Q: What does HISS give for interstitial-type O defect near the boundary of non-crystalline SiO$_2$ on non-crystalline InGaZnO$_4$ (4.7 Å into the amorphous InGaZnO4 from interface 1, bonded to 1 Ga + 1 In + 1 O at charge +2, bonded to 2 Ga + 2 In at charge -2) (remark: one site in one model; a metastable level in HSE06; the defect moves or rebonds away from this site; its depth differs with its charge; the same calculation in HSE06 missed its lab check)?
A: The E$_t$ − E$_v$ (+1/0), a-InGaZnO$_4$ is 1.20 eV.

Task: estimate the TASK result for N-decorated O vacancy near the interface of amorphous Al$_2$O$_3$ on amorphous InGaZnO$_4$ (2.5 Å into the amorphous InGaZnO4 from interface 2) (remark: one site in one model; the glass itself may hold the carrier; the defect moves or rebonds away from this site; an unsure charge correction; the same calculation in HSE06 missed its lab check).
Answer: E$_t$ − E$_v$ (+5/+4), a-InGaZnO$_4$ 0.65 eV

Q: What does TASK give for substitutional Mg on an Ga site with added H near the amorphous HfO$_2$/amorphous InGaZnO$_4$ interface (3.1 Å into the amorphous InGaZnO4 from interface 1) (remark: one site in one model; a metastable level in HSE06; involves a charge at which the stack's own anions bond to each other; its depth differs with its charge; the same calculation in HSE06 missed its lab check)?
A: The E$_t$ − E$_v$ (+2/+1), a-InGaZnO$_4$ is 1.32 eV.